- TiPdNiAl (space group F-43m, cubic): rev-vdW-DF2 density of states within about 0.2 eV of the Fermi level 0.872 states/eV per atom, mean Fermi velocity 3.052 10⁵ m/s
- PtAg, thin film exposing the (10-11) face, t_film ≈ 9 Å, surface ∥ parent {20-21}_hex, Au replacing the outermost Ag: DFT-LDA density of states within about 0.2 eV of the Fermi level 0.858 states/eV per atom
- Rh2Ni3 (space group R-3m): LDA (VWN) density of states within about 0.2 eV of the Fermi level 1.803 states/eV per atom, spin polarisation near the Fermi level -27.95 %, largest spin moment on one atom 0.717 μB
- CuZnBi (space group Cmcm, orthorhombic), 2D sheet, 2-layer stack: rVV10 density of states within about 0.2 eV of the Fermi level 0.283 states/eV per atom
- FeIrPt6(100) slab (space group I4/mmm, tetragonal), film thickness 3.9 Å: DFT (PBEsol) density of states within about 0.2 eV of the Fermi level 1.418 states/eV per atom, spin polarisation near the Fermi level -2.35 %
- AgZnTe2, thin film exposing the (110) face, roughly 9 Å in thickness, outermost Te sites occupied by Se: DFT (PBEsol) (remark: doubtful: the cells may differ in a second way, such as a distortion that only some of them made, so their differences needn't come from the stated change) density of states within about 0.2 eV of the Fermi level 0.568 states/eV per atom
- Ti5Co4Al (space group P4/mmm, tetragonal): DFT (PBEsol) density of states within about 0.2 eV of the Fermi level 0.995 states/eV per atom, spin polarisation near the Fermi level 13.60 %, shear modulus (Hill average) 53.65 GPa, Young's modulus (Hill average) 144.6 GPa, elastic constant C11 227.2 GPa, elastic constant C12 114.1 GPa
- Ba2AgCu (space group R3m), (11-20) surface, 4.6 Å film: r2SCAN meta-GGA density of states within about 0.2 eV of the Fermi level 0.559 states/eV per atom